First-principles data

- SrPbF6 (space group Fm-3m): r²SCAN me* 1.10 mₑ
- K2Ag(CO3)2 (space group #12): r²SCAN me* 0.62 mₑ
- C15H14N2OS (space group #2): r2SCAN+rVV10 me* 3.60 mₑ
- Cu2Al2SeS3 (space group #5): r²SCAN me* 0.28 mₑ
- Rb2FeCl2F2 (space group #12): r2SCAN+U me* 0.94 mₑ
- GaSnF4 (space group #12): r²SCAN me* 0.95 mₑ
- Fe2V3Sb(PO4)6 (space group #1): r2SCAN+U me* 29.00 mₑ
- SrGe2O5 (space group #2): r²SCAN me* 0.36 mₑ
- C11H10Cl2CuIN2S2 (space group P-1): r2SCAN+rVV10 me* 39.00 mₑ
- Rb3HSe2O8 (space group #15): r²SCAN me* 0.59 mₑ
- Zn2GaCr3Se8 (space group R-3m): r²SCAN me* 0.24 mₑ
- InSb2Se4Br (space group C2/m): r2SCAN+rVV10 me* 0.31 mₑ